DFT results

* HF-mediated Si–O bond hydrolysis in Si(OSiH3)F2–OSiH3 (SiO2 cluster model) in water, 3 additional explicit water molecules, 1 M etchant, associative mechanism: PBE0-D3(BJ)/SMD//B3LYP-D4 (remark: this method missed its lab check) Gibbs energy of activation at 25 °C taken as the largest increase from the reactants or any preceding minimum 63.5 kJ/mol, log10 of the Eyring rate constant per bond (s⁻¹) at 25 °C and 1 M etchant 1.7
* oxidative attack by aqueous H2O2 on the Ge–H bond of the Ge model cluster GeH(GeH3)2-H, +3 explicit H2O, 1 M etchant, 1-step oxidation: ωB97M-V/C-PCM//B3LYP-D4 (remark: this method missed its lab check; B3LYP-D4 and ωB97M-V disagree, so the saddle may be misplaced; probably too high, as this functional overestimates saddles with a long O-O bond; ωB97M-V's barriers for Ge and SiGe are far above those from measured etch rates) Gibbs energy of activation at 25 °C taken as the largest increase from the reactants or any preceding minimum 172.5 kJ/mol, log10 of the Eyring rate constant per bond (s⁻¹) at 25 °C and 1 M etchant -17.4
* nucleophilic cleavage by F⁻ of the Si–N bond in the Si(NH2)2F-NHSiH3 cluster model of Si3N4 in aqueous media, 6 added explicit waters, c(etchant) = 1 mol/L, associative path instead of the lowest path located: ωB97M-V/C-PCM//B3LYP-D4 (remark: this method missed its lab check; ωB97M-V's Si-N barriers are far below those from measured etch rates) Gibbs energy of activation at 25 °C taken as the largest increase from the reactants or any preceding minimum 71.0 kJ/mol
* H3PO4-mediated Si–N bond hydrolysis in Si(CH3)(NH2)2–NHSiH3 (SiCN cluster model) in water, 3 additional explicit water molecules, 1 M etchant, associative mechanism: r2SCAN-D4/SMD//B3LYP-D4 (remark: this method missed its lab check; probably overstates the barrier, as another protonated group would leave first; ωB97M-V's Si-N barriers are far below those from measured etch rates) Gibbs energy of activation at 25 °C taken as the largest increase from the reactants or any preceding minimum 37.3 kJ/mol, log10 of the Eyring rate constant per bond (s⁻¹) at 25 °C and 1 M etchant 6.3